| crystal | space group | theory | remark | piezo constant e11 [C/m²] | piezo constant e12 [C/m²] | piezo constant e13 [C/m²] | piezo constant e15 [C/m²] | piezo constant e24 [C/m²] | piezo constant e26 [C/m²] |
|---|---|---|---|---|---|---|---|---|---|
| K₂NdP₅O₁₅ | #9 | r2SCAN meta-GGA | signs depend on the cell's orientation | -0.22 | 0.05 | 0.13 | -0.01 | 0.04 | 0.11 |
| V3Si2O8 | Pc | r2SCAN+U and HSE06 | signs depend on the cell's orientation | -1.16 | 0.46 | 0.45 | -0.63 | -0.22 | -0.17 |